First-principles data

We ran r2SCAN+rVV10 on a free-standing (001) film of 6 cation layers cut from monoclinic (P21/c) HfO2 (with 1 H2O taken up on each face per 26 Å² cell) (remark: not checked against measurements) and found that its average bond distance in metal layer 1 counting inward from the surface (mean of top and bottom) is 2.109 Å, its average bond distance in metal layer 2 counting inward from the surface (mean of top and bottom) is 2.123 Å and its average bond distance in metal layer 3 counting inward from the surface (mean of top and bottom) is 2.125 Å.
We ran LDA on tetragonal (P42/nmc) Hf0.5Zr0.5O2 with Dy on 6.25% of the cation sites and compensating vacancies on 1.56% of the O sites (stress-free, one quasi-random Hf15Zr15Dy2O63 cell) (remark: not checked against measurements; 4f levels left out) and found that its theoretical band gap (counting any defect levels) is 4.05 eV.
When a pair of neutral Ca and Tl atoms in vacuum (zero of energy at infinitely separated atoms, lowest electronic state obtained) is calculated with scalar-relativistic r2SCAN (remark: not checked against measurements), the interaction energy ΔE_int at 0.3 Å is 9236.8 eV, the interaction energy ΔE_int at 0.35 Å is 6215.5 eV, the interaction energy ΔE_int at 0.4 Å is 4290.7 eV, the interaction energy ΔE_int at 0.45 Å is 3039.8 eV, the interaction energy ΔE_int at 0.5 Å is 2216.6 eV and the interaction energy ΔE_int at 0.6 Å is 1257.5 eV.
We ran HSE06 on a vacancy of Te beside a vacancy of Te across the layer in free-standing monolayer 2H-MoTe2 (remark: such sites, shapes and spins missed their lab check) and found that its total magnetic moment (spin only) in charge state 0 is 0.0 Bohr magnetons, its total magnetic moment (spin only) in charge state -1 is 1 Bohr magnetons and its total magnetic moment (spin only) in charge state -2 is 0.0 Bohr magnetons.
We ran harmonic transition-state theory on optB88-vdW//rev-vdW-DF2 on the reaction Ru(C2H5)Cp(CO)2* → Ru(CH3CH)Cp(CO)2* + H* on Ru(0001) (remark: the same calculation in rev-vdW-DF2 missed its lab check on barriers) and found that its log10 of the forward rate constant in s⁻¹ at 200 °C is 10.8, its log10 of the forward rate constant in s⁻¹ at 300 °C is 11.2, its log10 of the forward rate constant in s⁻¹ at 400 °C is 11.5, its log10 of the reverse rate constant in s⁻¹ at 300 °C, per site at unit coverages is 6.2 and its base-10 logarithm of the reactive sticking coefficient at 300 °C is 0.0.
We ran r2SCAN on an In atom (bonded to 5 O; to 6 O without the defect; 2.49 Å from the defect) at an O vacancy (charge 0; the missing O was bonded to 3 In and 1 Zn; nearest metals In at 1.7 Å, Zn at 2.0 Å, In at 2.5 Å, In at 2.9 Å and In at 2.9 Å) in reduced-density amorphous InGaZnO4 (ρ = 5.53 g cm⁻³) (remark: not checked against measurements; a learned potential made the glass; with the core hole its sign may differ) and found that its In 1s binding energy shift in the initial-state approximation, relative to the In mean in the pristine film is 0.00 eV and its In 1s binding energy shift in the initial-state approximation, relative to the same atom without the defect is 0.37 eV.
When the removal of one surface atom as SiF2(g) on H-terminated Si(111) surface, one H atop each top Si atom, after F substitution of 5.2 H nm⁻² (cell area 1.15 nm²) is calculated with HSE06//r2SCAN+rVV10 (remark: not checked against measurements; an upper bound), the removal energy at the easiest site found, with any ligands taken from the surface is 5.27 eV.
We ran r2SCAN + Boltzmann transport on CsCl-structured OsAl(110) with a thin TiN capping layer made by melt-quenching (film areal density 43×10¹⁴ cm⁻², averaged over 2 structural models, A = 102 Å²) (remark: this method missed its lab check on pure metals; a learned potential made the layer; the bare face reconstructs in this cell; so thin a layer can crystallize, which makes the result depend on the cell) and found that its diffusivity of surface scattering, 1 - p (0 if perfectly specular) is 0.604, its surface-scattering contribution to the resistivity–thickness product per surface, thick-film limit, averaged over current directions is 6.62 μΩ cm nm, its surface-scattering contribution to the resistivity–thickness product per surface, thick-film limit, current along [001] is 2.66 μΩ cm nm and its surface-scattering contribution to the resistivity–thickness product per surface, thick-film limit, current along [1-10] is 10.57 μΩ cm nm.
We ran r2SCAN+rVV10 on a single Mo adatom on a 2-ML pseudomorphic Nb film on Mo(110) (remark: the added element's arrangement is assumed) and found that its nearest-neighbor Nb distance at the lowest-energy site is 2.43 Å, its adsorption height at the most stable site, measured from the clean surface's topmost atom is 1.73 Å, its Bader charge at the most stable site is -0.42 e and its adatom spin moment magnitude (Hirshfeld) at the preferred adsorption site is 0.00 Bohr magnetons.
We ran r2SCAN+rVV10 on r2SCAN geometries on an extra Rh atom in hydrogenated amorphous silicon carbide (SiC:H) with 42% H (charge +1, Fermi level at mid-gap, mean over cells' lowest sites) (remark: not checked against measurements; the glass is a bond-switching model) and found that its E_sol (ref. bulk Rh) is 1.26 eV and its solution energy relative to a free Rh atom is -4.52 eV.
We ran ωB97X-D3(BJ) on gaseous Hf(NMe2)4⁻ (doublet, anion of: tetrakis(dimethylamido)hafnium (TDMAH)) (remark: the ion is at best metastable) and found that its minimum center–ligand bond length r(Hf–N) is 2.104 Å, its longest centre–ligand distance r_max(Hf–N) is 2.132 Å, its narrowest N–Hf–N angle is 95 ° and its largest N–Hf–N bond angle is 160 °.
When Cu impurity in WN (tungsten mononitride) (Pm-3m) (element-rich limits at μi = μi(pure element) or where a vacancy formation energy reaches zero, other compounds neglected) is calculated with PBEsol on r2SCAN geometries (remark: not checked against measurements; this route is in doubt), the Q_int (equilibrium, W-rich, from the most stable site) is 4.20 eV and the Q_int (equilibrium, N-rich, from the most stable site) is 4.43 eV.